Computed values

Calculations on Cu3Al (space group P21/m) with PET-OMAD-S (machine-learned potential) yield a formation energy of -0.1 eV atom⁻¹. Experimentally, Cu3Al (phase not stated) has a formation enthalpy of -16.8 kcal/mol (298 K). With DFT-PBE, we obtain for neutral antisite Ti on the Al sublattice (TiAl) (next to 8 Al and 4 Ti) in HfGa2-type TiAl2 (24-atom cell) a mean outward relaxation of the nearest neighbours around the defect of 0.000 Å and a largest displacement magnitude among host-lattice atoms of 0.080 Å.